Computed values

Crystal & System & Functional & Remark & Result \\
\hline
N-doped 4H-SiC (P6₃mc, 1.3×10²¹ cm⁻³, 2.78% of C sites substituted) & periodic array of neutral dopants, site beside 4 Si (hexagonal), at the undoped r2SCAN lattice, site symmetry 3m & r2SCAN & the same calculation in HSE06 missed its lab check; another form is close in energy, and other methods may prefer it & relative change in optical effective mass due to spin-orbit coupling for the undoped host with rigid bands at the same electron density 0.0 % \\
ZnO (P63mc) at a doping level of 2.6×10²¹ cm⁻³ (6.25% substitution of Zn by In) & periodically doped with neutral impurities, r2SCAN cell parameters from before doping & r2SCAN & the same calculation in HSE06 missed its lab check & relative change in optical effective mass due to spin-orbit coupling for the undoped host with rigid bands at the same electron density 0.0 % \\
c-Ge (Fd-3m) at a substitutional As doping level of 3.4×10²⁰ cm⁻³ (atomic fraction 0.781%) & periodic array of neutral dopants, at the undoped r2SCAN lattice, conduction band edge taken at L & r2SCAN & the same calculation in HSE06 missed its lab check & relative change in optical effective mass due to spin-orbit coupling for the undoped host with rigid bands at the same electron density 0.0 % \\
Sb-doped ZnO (P63mc, 1.39% of Zn sites substituted, 5.9×10²⁰ cm⁻³) & periodically repeated neutral impurity with 3m point symmetry, at the pure host's r2SCAN lattice constants & r2SCAN & the same calculation in HSE06 missed its lab check; another form is close in energy, and other methods may prefer it & relative change in optical effective mass due to spin-orbit coupling for the undoped host with rigid bands at the same electron density 0.0 % \\
In$_2$O$_3$ (Ia-3) at a substitutional Zr doping level of 1.9×10²¹/cm³ (6.25% of In positions) & periodic array of neutral dopants, site beside 6 O, at the undoped r2SCAN lattice, site symmetry 2 & r2SCAN & the same calculation in HSE06 missed its lab check; another form is close in energy, and other methods may prefer it & relative change in optical effective mass due to spin-orbit coupling for the undoped host with rigid bands at the same electron density 0.0 % \\
Ge (Fd-3m) with P on 0.463% of the Ge sites (2.0×10²⁰ cm⁻³) & periodic array of neutral dopants, at the undoped r2SCAN lattice, conduction band edge taken at L & r2SCAN & the same calculation in HSE06 missed its lab check & relative change in optical effective mass due to spin-orbit coupling for the undoped host with rigid bands at the same electron density 0.0 % \\
Ge (Fd-3m) with B on 0.463% of the Ge sites (2.0×10²⁰ cm⁻³) & periodic array of neutral dopants, at the undoped r2SCAN lattice, conduction band edge taken at L & r2SCAN & the same calculation in HSE06 missed its lab check & SOC-induced change in optical effective mass (undoped host, rigid bands, same hole concentration) 19 % \\
Ge-site-doped SiGe (F-43m) with 2.2×10²⁰ B atoms per cm³ (0.926% of that sublattice) & ordered alloy, neutral dopants in a periodic supercell, undoped r2SCAN lattice parameters & r2SCAN & the same calculation in HSE06 missed its lab check & SOC-induced change in optical effective mass (undoped host, rigid bands, same hole concentration) 18 % \\
3C-SiC (F-43m) with Te on 0.926% of the Si sites (4.5×10²⁰ cm⁻³) & periodic array of neutral dopants, at the undoped r2SCAN lattice & r2SCAN & the same calculation in HSE06 missed its lab check & relative change in optical effective mass due to spin-orbit coupling for the undoped host with rigid bands at the same electron density 0.0 % \\
3C-SiC (F-43m) with As on 3.12% of the C sites (1.5×10²¹ cm⁻³) & periodic array of neutral dopants, at the undoped r2SCAN lattice & r2SCAN & the same calculation in HSE06 missed its lab check & relative change in optical effective mass due to spin-orbit coupling for the undoped host with rigid bands at the same electron density 0.0 % \\
β-Ga$_2$O$_3$ (space group C2/m) doped with 6.3×10²⁰ cm⁻³ Sn substituting for 1.67% of the Ga & periodic array of neutral dopants, site beside 6 O, at the undoped r2SCAN lattice, site symmetry m & r2SCAN & the same calculation in HSE06 missed its lab check & relative change in optical effective mass due to spin-orbit coupling for the undoped host with rigid bands at the same electron density 0.0 % \\
InAs (F-43m) with Si on 3.12% of the In sites (5.6×10²⁰ cm⁻³) & periodic array of neutral dopants, at the undoped r2SCAN+rVV10 lattice & r2SCAN & the same calculation in HSE06 missed its lab check & relative change in optical effective mass due to spin-orbit coupling for the undoped host with rigid bands at the same electron density 0.0 % \\
β-Ga$_2$O$_3$ (space group C2/m) doped with 6.3×10²⁰ cm⁻³ Cl substituting for 1.11% of the O & periodic array of neutral dopants, site beside 3 Ga (1 of them tetrahedral), at the undoped r2SCAN lattice & r2SCAN & the same calculation in HSE06 missed its lab check & relative change in optical effective mass due to spin-orbit coupling for the undoped host with rigid bands at the same electron density 0.0 % \\
Si (Fd-3m) with Ga on 0.781% of the Si sites (3.9×10²⁰ cm⁻³) & periodic array of neutral dopants, at the undoped r2SCAN lattice & r2SCAN & the same calculation in HSE06 missed its lab check & SOC-induced change in optical effective mass (undoped host, rigid bands, same hole concentration) 3 % \\
c-Ge (Fd-3m) at a substitutional B doping level of 6.8×10²⁰ cm⁻³ (atomic fraction 1.56%) & periodic array of neutral dopants, at the undoped r2SCAN lattice, conduction band edge taken at L & r2SCAN & the same calculation in HSE06 missed its lab check & SOC-induced change in optical effective mass (undoped host, rigid bands, same hole concentration) 14 % \\
heavily gallium-doped 3C-SiC (F-43m, doping concentration 1.5×10²¹ cm⁻³, 3.12% Si-site substitution) & periodically doped with neutral impurities, r2SCAN cell parameters from before doping & r2SCAN & the same calculation in HSE06 missed its lab check & SOC-induced change in optical effective mass (undoped host, rigid bands, same hole concentration) 0.0 % \\